At the v2-sregTM level, RuGaO3 (R-3, no. 148) shows a net spin moment of 0.20 μ_B/atom. At the SOGGA level, LaIn2BiSe4 (P2/m, no. 10) ((010) biaxial strain, ε = +2.4%) (remark: doubtful) shows a refractive index at 589 nm of 4.279 and an imaginary refractive index (589 nm) of 2.310. According to rVV10, SnTiMoSe6 (P3m1) (on the lattice of SnZrMoSe6) (remark: doubtful) has a density of states within about 0.2 eV of the Fermi energy of 0.384 states/eV per atom, a near-EF spin polarization of -5.07 % and a largest atomic spin magnetic moment of 0.110 Bohr magnetons. At the HSE06 level, Cd6Zn2Se5Te3 (P3m1, no. 156) (strained +1.5% in shear between [0001] and [1-100]) shows a calculated minimum vertical band gap of 0.919 eV, an energy difference ΔE with respect to the unstrained lattice of -0.185 meV atom⁻¹ and a shear stress of 0.216 GPa. According to r2SCAN, Fe4P5O13 (P-1, no. 2) (remark: not the ground state) has a net spin moment of 0.86 μ_B/atom. According to PET-OMAD-S (machine-learned potential), La2YScGa4 (P4/mmm, no. 123) has a heat of formation of -0.61 eV/atom. At the rev-vdW-DF2 level, Mg2Sc2S3Te2 (P-3m1) (remark: doubtful) shows a reciprocal of the direction-averaged inverse hole effective mass of 1.128 m₀. At the r2SCAN level, Ti3Mo4 (I4/mmm, no. 139) shows an incompressibility of 180 GPa. According to PET-OMat-S (machine-learned potential), MnCoPd2 (C2/m) has a lowest optical phonon frequency at Γ (imaginary shown as negative) of 94.35 1/cm. At the PBEsol level, Y2SiSe (R-3m, no. 166) shows a c13 of 52.72 GPa, a c33 of 120.9 GPa, a c44 of 64.88 GPa, a Poisson's ratio νH in the Hill approximation of 0.259, a longitudinal wave velocity of the polycrystalline aggregate of 5.091 km/s and an aggregate shear-wave velocity VS of 2.902 km/s. At the HSE06+D3(BJ) level, ditungsten trinitride (W2N3) (P63/mmc, no. 194) (+1.2% uniaxial strain parallel to [0001]) shows a calculated band-gap energy of 0.00 eV. At the r2SCAN level, CoRu8 (I4/mmm, no. 139) shows a mean atomic volume of 13.2 Å³/atom. At the r2SCAN level, SrNi3O4 (Cmmm, no. 65) shows a calculated band-gap energy of 0.00 eV. According to AM05, Ni3Si (Pm-3m) (-1% biaxial strain in the (110) plane) has a mean atomic volume of 10.2 Å³/atom. According to r2SCAN, Cr4Fe2AlGa (Pmmn, no. 59) ((010) in-plane biaxial strain of -3%, no out-of-plane cell relaxation) (remark: doubtful) has an energy difference ΔE with respect to the unstrained lattice of 40.99 meV atom⁻¹. According to SevenNet-0 (machine-learned potential), CrSi2 (Fddd) (+3.38% shear strain between [010] and [100]) has an energy difference ΔE with respect to the unstrained lattice of 3.178 meV atom⁻¹ and a shear stress of 2.497 GPa.